Simulation summary

Li-Ta-Co-Al compound LiTaCoAl [F-43m, No. 216], neutral Al vacancy defect, 32-atom cell by PBEsol+DMFT -> largest paramagnetic-state d-shell local moment at long times 0.021 μ_B, largest equal-time local magnetic moment of any d shell 1.323 μ_B
barium yttrium molybdenum oxide (Ba3Y2MoO9) [P-3m1, No. 164], neutral O vacancy defect (6-fold site), 30-atom cell by PBEsol+DMFT -> largest paramagnetic-state d-shell local moment at long times 0.791 μ_B, largest equal-time local magnetic moment of any d shell 1.625 μ_B
Hf-Fe-In compound Hf3Fe2In [P4/mmm, No. 123] by PBEsol+DMFT -> largest paramagnetic-state d-shell local moment at long times 0.247 μ_B, largest equal-time local magnetic moment of any d shell 1.678 μ_B, quasiparticle mass enhancement factor m*/m_b 1.173
copper manganese zirconium sulfide (CuMnZrS4) [Imma, No. 74], As-on-S substitution (next to 1 Cu, 1 Mn and 2 Zr), 1 in 16 by PBEsol+DMFT -> largest paramagnetic-state d-shell local moment at long times 4.017 μ_B, largest equal-time local magnetic moment of any d shell 4.128 μ_B
Pd-Ni compound PdNi7 [P4/mmm, No. 123] by PBEsol+DMFT -> largest paramagnetic-state d-shell local moment at long times 0.397 μ_B, largest equal-time local magnetic moment of any d shell 1.047 μ_B
MnGaSi [I4/mmm], (101) surface, 8.7 Å film by PBEsol+DMFT -> largest paramagnetic-state d-shell local moment at long times 3.438 μ_B, largest equal-time local magnetic moment of any d shell 3.599 μ_B
Ti-Co-Ni compound TiCo2Ni [P4/mmm, No. 123] by PBEsol+DMFT -> largest paramagnetic-state d-shell local moment at long times 0.443 μ_B, largest equal-time local magnetic moment of any d shell 1.616 μ_B
B2 ruthenium aluminide [Pm-3m, No. 221] by PBEsol+DMFT -> largest paramagnetic-state d-shell local moment at long times 0.132 μ_B, largest equal-time local magnetic moment of any d shell 1.411 μ_B, quasiparticle mass enhancement factor m*/m_b 1.209
arsenic triselenide [C2/m, No. 12], Ti-on-As substitution (3-fold site), 1 in 12 by PBEsol+DMFT -> largest paramagnetic-state d-shell local moment at long times 0.912 μ_B, largest equal-time local magnetic moment of any d shell 1.606 μ_B
B2 NiMn, Co-on-Ni substitution, 1 in 16 by PBEsol+DMFT -> largest paramagnetic-state d-shell local moment at long times 3.542 μ_B, largest equal-time local magnetic moment of any d shell 3.691 μ_B
titanium germanide (Ti3Ge) [Cmcm, No. 63] by PBEsol+DMFT -> largest paramagnetic-state d-shell local moment at long times 0.237 μ_B, largest equal-time local magnetic moment of any d shell 1.669 μ_B, quasiparticle mass enhancement factor m*/m_b 1.229
Hf-Ta-Nb compound HfTaNb [P3m1, No. 156], (11-20) surface, 4.7 Å film by PBEsol+DMFT -> largest paramagnetic-state d-shell local moment at long times 0.160 μ_B, largest equal-time local magnetic moment of any d shell 1.756 μ_B, quasiparticle mass enhancement factor m*/m_b 1.049
Cr-Rh compound CrRh3 [Pm-3m, No. 221] by PBEsol+DMFT -> largest paramagnetic-state d-shell local moment at long times 1.993 μ_B, largest equal-time local magnetic moment of any d shell 2.835 μ_B, quasiparticle mass enhancement factor m*/m_b 2.889
Cr2GaC MAX phase [P63/mmc], Au substituting for Ga, 1 in 8 by PBEsol+DMFT -> largest paramagnetic-state d-shell local moment at long times 0.344 μ_B, largest equal-time local magnetic moment of any d shell 1.949 μ_B
Nb3Au [Pm-3n] by PBEsol+DMFT -> largest paramagnetic-state d-shell local moment at long times 0.204 μ_B, largest equal-time local magnetic moment of any d shell 1.757 μ_B, quasiparticle mass enhancement factor m*/m_b 1.163
nickel bismuth selenide (NiBiSe), (001) slab, about 9 Å thick by PBEsol+DMFT -> largest paramagnetic-state d-shell local moment at long times 0.214 μ_B, largest equal-time local magnetic moment of any d shell 1.010 μ_B, quasiparticle mass enhancement factor m*/m_b 1.369
Ca2Co5Ge4 [C2/m] by PBEsol+DMFT -> largest paramagnetic-state d-shell local moment at long times 0.484 μ_B, largest equal-time local magnetic moment of any d shell 1.467 μ_B, quasiparticle mass enhancement factor m*/m_b 1.524
strontium manganese nickel germanide (SrMnNiGe2) [I-4m2, No. 119] by PBEsol+DMFT -> largest paramagnetic-state d-shell local moment at long times 2.883 μ_B, largest equal-time local magnetic moment of any d shell 3.210 μ_B
Fe-Co-Pd-Pt compound Fe5CoPd2Pt2 [Pmm2, No. 25] by PBEsol+DMFT -> largest paramagnetic-state d-shell local moment at long times 2.735 μ_B, largest equal-time local magnetic moment of any d shell 2.902 μ_B
iron bismuth tin oxide (FeBi2SnO6) [P2_1/c, No. 14] by PBEsol+DMFT -> largest paramagnetic-state d-shell local moment at long times 3.856 μ_B, largest equal-time local magnetic moment of any d shell 3.878 μ_B
copper [Fm-3m, No. 225], vanadium at a substitutional site, 6.25% V by PBEsol+DMFT -> largest paramagnetic-state d-shell local moment at long times 2.746 μ_B, largest equal-time local magnetic moment of any d shell 3.098 μ_B
Ti-V-Fe-Co compound TiVFeCo [F-43m, No. 216] by PBEsol+DMFT -> largest paramagnetic-state d-shell local moment at long times 0.716 μ_B, largest equal-time local magnetic moment of any d shell 1.964 μ_B
Ta-V-Fe compound Ta2VFe [P4/mmm, No. 123] by PBEsol+DMFT -> largest paramagnetic-state d-shell local moment at long times 0.293 μ_B, largest equal-time local magnetic moment of any d shell 1.829 μ_B, quasiparticle mass enhancement factor m*/m_b 1.345
Hf-Ru-Al compound Hf2RuAl3 [R-3m, No. 166], neutral Al-on-Ru antisite, 24-atom cell by PBEsol+DMFT -> largest paramagnetic-state d-shell local moment at long times 0.100 μ_B, largest equal-time local magnetic moment of any d shell 1.465 μ_B
cubic tungsten trioxide, Cu-on-W substitution, 25% Cu by PBEsol+DMFT (remark: doubtful: the result may have an error that comes from the set-up or the analysis) -> largest paramagnetic-state d-shell local moment at long times 0.056 μ_B, largest equal-time local magnetic moment of any d shell 0.835 μ_B
Ti-Cr-Co compound Ti2CrCo [Fm-3m, No. 225], (110) surface, 6.3 Å film by PBEsol+DMFT -> largest paramagnetic-state d-shell local moment at long times 2.854 μ_B, largest equal-time local magnetic moment of any d shell 3.276 μ_B
V-Al-Sn compound V6AlSn [Pm-3, No. 200], In-on-Al substitution, 1 in 4 by PBEsol+DMFT -> largest paramagnetic-state d-shell local moment at long times 0.472 μ_B, largest equal-time local magnetic moment of any d shell 1.983 μ_B
Ba3PdO4 [I4/mmm] by PBEsol+DMFT -> largest paramagnetic-state d-shell local moment at long times 0.018 μ_B, largest equal-time local magnetic moment of any d shell 0.855 μ_B
La2Cu9Mn3P7 [P-6], Te substituting for P (next to 3 Cu and 6 Mn), 1 in 14 by PBEsol+DMFT (remark: not the ground state) -> largest paramagnetic-state d-shell local moment at long times 3.720 μ_B, largest equal-time local magnetic moment of any d shell 3.825 μ_B
MnFe2Ga3 [Cmmm] by PBEsol+DMFT -> largest paramagnetic-state d-shell local moment at long times 2.838 μ_B, largest equal-time local magnetic moment of any d shell 3.157 μ_B
barium strontium rhodium oxide (BaSr2RhO5) [Immm, No. 71] by PBEsol+DMFT -> largest paramagnetic-state d-shell local moment at long times 0.520 μ_B, largest equal-time local magnetic moment of any d shell 1.385 μ_B, quasiparticle mass enhancement factor m*/m_b 1.603
Rh-Co compound RhCo4 [I4/mmm, No. 139], (110) surface, 3.6 Å film by PBEsol+DMFT -> largest paramagnetic-state d-shell local moment at long times 1.341 μ_B, largest equal-time local magnetic moment of any d shell 1.800 μ_B, quasiparticle mass enhancement factor m*/m_b 4.101